Within PBEsol on HSE06 geometries, Tc on Ti's site in rutile TiO2 in P42/mnm (charge +1, spin 1, about C2 symmetry, nucleus: Tc with 6 O at 1.85 to 2.04 Å, part of the defect and with the most spin) (remark: transition-metal guests' couplings missed their lab check; the orbital term is left out, and may be large) is found to have an isotropic ⁹⁹Tc hyperfine coupling a of -205 MHz and a technetium-99 anisotropic hyperfine coupling b (A∥ = a + 2b) of 58.0 MHz.
Technetium incorporated on the titanium sublattice in antiferrodistortive SrTiO3 (charge -1, spin 1, about C2h symmetry, nucleus: Tc with 6 O at 1.98 to 2.02 Å, part of the defect and with the most spin) was studied in DD-PBE0 on HSE06 geometries (remark: transition-metal guests' couplings missed their lab check; some of the distortion may be the host's own; the orbital term is left out, and may be large), where its isotropic ⁹⁹Tc hyperfine coupling a equals -367 MHz and its technetium-99 anisotropic hyperfine coupling b (A∥ = a + 2b) equals 40.7 MHz.